Q: What does CCSD(T)//ωB97X-D3(BJ) give for the reaction SiH2(PH3)(g) + e⁻ → SiH(PH3)⁻(g) + H(g) (remark: not checked against measurements)?
A: The thermochemical threshold energy at 0 K is 2.47 eV.

Q: What does B2GP-PLYP-D3(BJ)//ωB97X-D3(BJ) give for the electron-impact fragmentation of Mo(CO)(N2) gas into the anion Mo(CO)⁻ and the cation N2⁺ (remark: not checked against measurements; a ground state's spin is unsure)?
A: The thermochemical threshold energy at 0 K is 15.63 eV.